{"compound": "Au2 Cs1 F8 Rb1", "space_group": "Imm2, no. 44", "method": "BEEF-vdW", "remark": "doubtful: the cell and its end members may not have kept one structure", "formation energy referenced to the Immm phases of CsAuF4 and RbAuF4 [meV/atom]": 3.049}